DFT results

r²SCAN + transition-state theory with a kT/h prefactor predicts that a dangling bond on an As atom bonded to two Ga atoms and one In atom close to the In$_{0.5}$Ga$_{0.5}$As(110)/Al$_{2}$O$_{3}$ interface (1.0 Å into the In0.5Ga0.5As from interface 1, the upper (110) face of In0.5Ga0.5As against Al2O3, total charge 0, reaction: among the atoms of As• + HF, a step that breaks As-H and forms As-H) (remark: one path at one site in one model; a more direct path may be much lower; not checked against measurements) has a log10 of the zero-point-corrected reverse rate per second (at 125 °C) of -14.8 and a log10 of the zero-point-corrected reverse rate per second (at 400 °C) of -3.2.
HSE06 + transition-state theory with a kT/h prefactor gives a Si dangling bond (backed by two Si and one Ge, a centre of the Pb family) near the interface of Si$_{0.5}$Ge$_{0.5}$(001)/SiO$_{2}$ interface with Si$_{0.5}$Ge$_{0.5}$ pseudomorphically strained to Si (0.9 Å into the Si0.5Ge0.5 from interface 1, total charge 0, reaction: Si-H + HF → Si-F + H2) (remark: one path at one site in one model; the products have a lower arrangement; not checked against measurements) a log10 of the zero-point-corrected reverse rate per second (at 125 °C) of -11.7 and a log10 of the zero-point-corrected reverse rate per second (at 400 °C) of -1.4.
RPBE + transition-state theory with a kT/h prefactor predicts that an O vacancy near the interface of SiO$_{2}$ on Si$_{0.75}$Ge$_{0.25}$(001) at the in-plane lattice constant of Si (5.7 Å into the amorphous SiO2 from interface 1, total charge 0, reaction: Si-Si + a free H atom → Si• + H-Si, or a bridge of H) (remark: one path at one site in one model; not checked against measurements) has a log10 of the zero-point-corrected reverse rate per second (at 125 °C) of 1.1 and a log10 of the zero-point-corrected reverse rate per second (at 400 °C) of 6.2.
HSE06 + transition-state theory with a kT/h prefactor predicts that a Ga dangling bond (backed by three N) near the interface of SiO2 on the polar faces of GaN (0.7 Å into the GaN from interface 1, the Ga face, (0001), of GaN against SiO2, total charge 0, reaction: among the atoms of Ga-H + H′2, a step that breaks Ga-O, Ga-H and H-H and forms Ga-H and H-H) (remark: one path at one site in one model; a more direct path may be much lower; the products have a lower arrangement; not checked against measurements) has a log10 of the zero-point-corrected reverse rate per second (at 125 °C) of 9.8 and a log10 of the zero-point-corrected reverse rate per second (at 400 °C) of 11.3.
HSE06 + transition-state theory with a kT/h prefactor gives an As dangling bond (back-bonded to two Ga and one Al) near the Al$_{2}$O$_{3}$/As-terminated GaAs(001) interface (1.0 Å into the GaAs from interface 2, the lower As-terminated (001) face of GaAs against Al2O3, total charge +1, reaction: among the atoms of As-H, a step that breaks As-H and forms As-H and As-As) (remark: one path at one site in one model; a more direct path may be much lower; the atom ends bonded to another, not bare; not checked against measurements) a log10 of the zero-point-corrected reverse rate per second (at 125 °C) of -4.1 and a log10 of the zero-point-corrected reverse rate per second (at 400 °C) of 3.1.
r²SCAN + transition-state theory with a kT/h prefactor gives an O3≡Si• dangling bond near the SiO$_{2}$/Si(001) interface (3.1 Å into the amorphous SiO2 from interface 1, total charge 0, reaction: Si• + H2O → Si-OH + H) (remark: one path at one site in one model; the bonds that change differ from those named; the released atom ends up bonded, not free; not checked against measurements) a log10 of the zero-point-corrected reverse rate per second (at 125 °C) of -4.9 and a log10 of the zero-point-corrected reverse rate per second (at 400 °C) of 2.6.
HISS + transition-state theory with a kT/h prefactor predicts that a germanium dangling bond with two Si back-bonds and one Ge back-bond near the SiO$_{2}$/Si$_{0.25}$Ge$_{0.75}$(001) interface, Si$_{0.25}$Ge$_{0.75}$ relaxed (0.9 Å into the Si0.25Ge0.75 from interface 1, total charge 0, reaction: Ge-H + H′2 → Ge-H′ + HH′) (remark: one path at one site in one model; the products have a lower arrangement; the same calculation in HSE06 missed its lab check) has a log10 of the zero-point-corrected reverse rate per second (at 125 °C) of -17.8 and a log10 of the zero-point-corrected reverse rate per second (at 400 °C) of -5.0.
RPBE + transition-state theory with a kT/h prefactor gives Ge dangling-bond defect of the Ge_2O≡Ge type near the interface of Al$_{2}$O$_{3}$ on Ge(001) (0.3 Å into the Ge from interface 2, the lower (001) face of Ge against Al2O3, total charge 0, reaction: Ge-H → bare Ge + H on a nearby anion) (remark: one path at one site in one model; the products have a lower arrangement; not checked against measurements) a log10 of the zero-point-corrected reverse rate per second (at 125 °C) of 9.0 and a log10 of the zero-point-corrected reverse rate per second (at 400 °C) of 10.8.